Formula, Symmetry, System, Functional, Remark, Result
amorphous gallium-zinc oxide (2:1 Ga:Zn), -, "O atom (neighbours Ga at 1.85 Å (which has 4 O), Zn at 1.91 Å (4 O), Ga at 1.92 Å (5 O); 2.63 Å from the defect) at an O vacancy (charge +1; the missing O was bonded to 3 Ga; nearest metals Ga at 1.9 Å, Ga at 2.1 Å, Ga at 2.4 Å, Ga at 2.8 Å and Zn at 3.1 Å)", HSE06 on r2SCAN geometries, a learned potential made the glass; this form is never the stable one in HSE06, net s spin on the atom (in its PAW sphere) 0.005 electrons; net p spin on the atom (in its PAW sphere) 0.060 electrons
AlAs (aluminum arsenide), -, "(O_{As} + H_{i}) complex, ground-state configuration in each charge state", HSE06, not checked against measurements, "lowest principal value of the elastic dipole (positive if it expands the crystal) (charge +2, Fermi level at the valence band top) -4.4 eV; middle principal value of the elastic dipole (positive if it expands the crystal) (charge +2, Fermi level at the valence band top) 4.1 eV; highest principal value of the elastic dipole (positive if it expands the crystal) (charge +2, Fermi level at the valence band top) 5.5 eV"
SrTiO3–BaZrO3 perovskite superlattice with (110) orientation, -, "3 and 1 cation planes in turn, stress-free, space group Pmc21, pseudocubic axes a ≤ b", LDA, "not checked against measurements; the cell is polar, so this may be a frozen ferroelectric's response; its symmetry isn't settled; omits the quantum motion that keeps real SrTiO3 non-polar", ionic polarization from formal charges 16.6 μC/cm²
bare Ru(0001), -, "reaction MoCl5 → MoCl5* (between the inhibitors) at a full inhibitor layer of butanethiol (bound by BuSH → C4H9S* + ½ H2; 5.7 per nm²), less one molecule per cell,, 1.57 nm² cell, gas at 10 Pa", transition-state theory on optB88-vdW//r2SCAN+rVV10, "not checked against measurements; from a constrained structure, not a true saddle; the adsorbed precursor is ionized, so this holds only at about one per cell; the inhibitors move aside, over an unknown barrier; the top may be a constrained point on the way into the layer; with estimated vibrations", "log10 of the net rate per site in s⁻¹, ignoring competing reactions (250 °C) 4.1; log10 of the net rate per site in s⁻¹, ignoring competing reactions (400 °C) 4.1; log10 of the net rate per site in s⁻¹, ignoring competing reactions (550 °C) 3.1"
amorphous Ga2O3, -, "Ga atom (neighbours O at 1.80, 1.82, 1.85 and 1.92 Å; nearest metal Ga at 2.93 Å; 2.25 Å from the defect) at an O vacancy holding one H (charge 0; as H on metal; the missing O was bonded to 3 Ga; nearest metals Ga at 1.1 Å, Ga at 1.8 Å, Ga at 3.0 Å, Ga at 3.5 Å and Ga at 3.7 Å)", r2SCAN, a learned potential made the glass; this form is never the stable one in HSE06, net s spin on the atom (in its PAW sphere) -0.001 electrons; net p spin on the atom (in its PAW sphere) -0.001 electrons; net d spin on the atom (in its PAW sphere) 0.003 electrons
zinc-blende InP, F-43m, "Fe on In's site, neutral, 5 unpaired electrons", PBEsol, -, distance from Fe to P (the 4 nearest P) 2.32 Å; stretching force constant between Fe and P (the 4 nearest P) 4.8 eV/Å²
"phenol adsorbed on bare cubic TaN(100), distorted", -, "coverage 0.65 × 10¹⁴ cm⁻², molecular state", r2SCAN+rVV10, "this method missed its lab check; the thin slab distorts; the surface is metastable, as it has a lower form", adsorption energy (negative if bound) -2.19 eV
rutile germanium dioxide, "P42/mnm, tetragonal", "(As_{Ge} + V_{Ge}) complex, ground-state configuration in each charge state", DD-r2SCAN, not checked against measurements, transition level above valence band (-2/-3) 2.51 eV; pressure coefficient of the transition level's height above the valence band (-2/-3) 9 meV/GPa; pressure coefficient of the transition level's depth below the conduction band (-2/-3) 44 meV/GPa